Calculated properties

| Compound | System | Theory | Remark | Initial-state O 1s binding-energy shift (relative to its element's mean in the defect-free film) [eV] | Initial-state O 1s binding-energy shift (relative to the same atom without the defect) [eV] |
|---|---|---|---|---|---|
| InGaZnO4 (amorphous) | O atom (bonded to 2 In, 1 Ga and 1 Zn; 3.47 Å from the defect) at interstitial H (charge +1; as a hydroxyl; nearest metals Ga at 2.3 Å, In at 2.7 Å, In at 2.8 Å, Ga at 2.8 Å and In at 3.0 Å) | r²SCAN | not checked against measurements; a learned potential made the glass; without the cell's charged background, about 0.2 eV higher per unit of positive charge; with the core hole its sign may differ | 0.06 | 0.38 |